Al$_{2}$Ca$_{3}$As$_{4}$ in C2/c, aluminum on the arsenic site (AlAs), site 8f at 0.11 0.33 0.48; r2SCAN with HSE06 band edges; emission width at 300 K (electron capture at charge 0): 0.33 eV
NbAlSr$_{4}$O$_{8}$ in P2$_{1}$/c, tungsten-for-niobium substitution (WNb); r2SCAN with HSE06 band edges; emission width at 300 K (hole capture at charge 0): 0.59 eV
Hf$_{2}$ON$_{2}$ in P1, niobium-for-hafnium substitution (NbHf), site 1a at 0.0 0.51 0.5; r2SCAN with HSE06 band edges (remark: further charges may be stable); emission width at 300 K (hole capture at charge 0): 0.48 eV
BaAs$_{2}$O$_{6}$ in C2/c, native barium interstitial (Ba$_{\mathrm{i}}$); r2SCAN with HSE06 band edges (remark: further charges may be stable); emission width at 300 K (electron capture at charge +1): 0.80 eV
pectolite (NaCa$_{2}$Si$_{3}$O$_{9}$H), native oxygen interstitial (O$_{\mathrm{i}}$); r2SCAN with HSE06 band edges; emission width at 300 K (electron capture at charge -1): 1.14 eV
Ba2LaBiO6 in C2/m, Bi on La's site; r2SCAN with HSE06 band edges (remark: further charges may be stable); emission width at 300 K (electron capture at charge +1): 0.49 eV
tetragonal TiBaO$_{3}$ in P4mm, ruthenium-for-titanium substitution (RuTi); hybrid DFT (HSE06) (remark: By its imaginary polar vibration the perfect crystal would distort at 0 K, and these numbers are for the undistorted form); emission width at 300 K (electron capture at charge +1): 0.64 eV
Li3NbO4 in P2/c, Nb on Li's site, site 2e at 0 0.09 0.25; r2SCAN with HSE06 band edges (remark: further charges may be stable); emission width at 300 K (hole capture at charge +2): 0.69 eV
Nb$_{2}$Mg$_{4}$O$_{9}$ in P-3c1, tungsten-for-niobium substitution (WNb); r2SCAN with HSE06 band edges; emission width at 300 K (hole capture at charge 0): 0.70 eV
wurtzite-derived Mg$_{2}$PN$_{3}$, vanadium-for-magnesium substitution; r2SCAN with HSE06 band edges; emission width at 300 K (hole capture at charge 0): 0.64 eV
γ-GaSe, missing selenium atom (VSe), site 3a at 0 0 0.48; r2SCAN+rVV10 with HSE06 band edges (remark: further charges may be stable); emission width at 300 K (hole capture at charge -1): 0.34 eV
hexagonal Al$_{2}$BaO$_{4}$ in P6$_{3}$, missing oxygen atom (VO), site 6c at 0.18 0.68 0.74; r2SCAN with HSE06 band edges (remark: further charges may be stable); emission width at 300 K (hole capture at charge +1): 0.84 eV